First-principles data

At the r²SCAN level, BaAlGe₃ (Fmm2) shows an electrons per atom (filled shells, Ba 5p) of 5.9, a band centre from the Fermi level (filled shells, Ba 5p) of -14.04 eV, an electrons per atom (filled shells, Al 3p) of 2.2, a band centre from the Fermi level (filled shells, Al 3p) of -4.25 eV, an electrons per atom (filled shells, Ge 4s) of 1.5 and a band centre from the Fermi level (filled shells, Ge 4s) of -8.39 eV.